crystal & space group & case & functional & remark & result \\
\hline
amorphous indium gallium zinc oxide with an atomic ratio of In:Ga:Zn = 1:1:4 & - & O atom (bonded to 1 Ga and 3 Zn at 1.81 to 2.05 Å), defect-free, quenched sample 2 & HSE06 on r2SCAN geometries & such values missed their lab check; a learned potential made the glass & ¹⁷O C_Q -1.89 MHz \\
gas-phase reaction MoEt6 + H2O → MoEt5(OH) + C2H6 & - & - & ωB97M(2)//PBE0-D3(BJ) & not checked against measurements & ΔrH(298 K) -138.0 kJ/mol \\
polar Pca2_1 ZrO2(001) slab between the (111) faces of two aluminum electrodes shorted together & - & 8 cation planes thick, fcc Al strained to fit the film, abrupt single-domain model, polarization counted from cubic fluorite, planes counted from the interface that the polarization points away from & r2SCAN+rVV10 & not checked against measurements; the electrode is strained by up to 6.5% & g(EF) for cation layer 7 0.011 per eV per cation; g(EF) for cation layer 8 0.24 per eV per cation \\
Al7BN8 & No. 8 & B-site Mo (MoB), an ordered alloy & HSE06 & - & highest stable charge q 3 e \\
gaseous RuO3F⁻ & - & triplet, anion of: fluorotrioxoruthenium & ωB97X-D3(BJ) & - & ZPE correction 0.275 eV; smallest harmonic wavenumber 119 cm⁻¹; maximum harmonic vibrational wavenumber 954 cm⁻¹ \\
amorphous SiO2 with a methylated surface, used as a model of SiOCH, having 2.8 Si-CH3 and 1.4 OH per square nanometer & - & reaction O-H* + Zr(NMe2)4 → O-Zr(NMe2)3* + HNMe2 (Zr(NMe2)4 = tetrakis(dimethylamido)zirconium), 1.45 nm² cell, gas at 10 Pa & transition-state theory on ωB97M-V//r2SCAN+rVV10 & r2SCAN+rVV10 missed its lab check on sticking probabilities; an upper limit; no saddle was found; one patch of a glass that a learned potential made; the slab may have a lower form & decadic logarithm of the reaction probability per incident molecule at 250 °C 0.0 \\
gas-phase dissociative ionization e⁻ + MoO2Cl(OtBu) → MoO2Cl + OtBu⁺ (rearranged) + 2 e⁻ & - & - & PBE0-D3(BJ)//ωB97X-D3(BJ) & not checked against measurements & thermochemical onset at 0 K 10.18 eV \\
amorphous Si3N4 with NH2 and NH surface densities of 4.3 and 4.3 nm⁻², respectively & - & surface Si atom (bonded to 3 N, and to N of the adsorbate; 1.3 Å below the adsorbate-free surface's top heavy atom) beside intact adsorbed Mo(NMe2)4, coverage 0.86 per nm² & HSE06 ΔSCF on r2SCAN+rVV10 geometries & its lab check passed, but had no case like this; one small patch, and a learned potential made the glass; the surface is metastable, as it has a lower form; partly dissociated, with a bond stretched by over 18%; a bond of the surface opens & Si 2p3/2 core ionization energy (relative to the vacuum level of the surface with no adsorbate, calibrated using one experimental peak) 106.11 eV; silicon 2p3/2 core-electron binding energy shift (ΔCEBE) from the same level in the substrate 0.84 eV \\